First-principles data

DFT-HSE06 predicts that AuGaSe2 in C2, monoclinic has a calculated electronic band gap of 2.20 eV.
DFT-HSE06 predicts that SrNi6Al6TiO18 in R-3, rhombohedral has a calculated electronic band gap of 3.72 eV.
r²SCAN+rVV10 predicts that Co3Ag3Sb4 in C2/m has a calculated electronic band gap of 0.00 eV.
r²SCAN+rVV10 predicts that Ag2ScCl7 in P-1, triclinic has a calculated electronic band gap of 0.16 eV.
GW (G₀W₀@r²SCAN) gives K5TiVOF12 in Cm a calculated electronic band gap of 6.06 eV.
DFT-HSE06 gives CdBeSe2 in Pna21, orthorhombic a calculated electronic band gap of 2.87 eV.
DFT-r2SCAN gives Cu2RuO6 in P63/mcm, hexagonal a calculated electronic band gap of 0.00 eV.
DD-RSH-CAM predicts that MgS in P63/m has a calculated electronic band gap of 4.76 eV.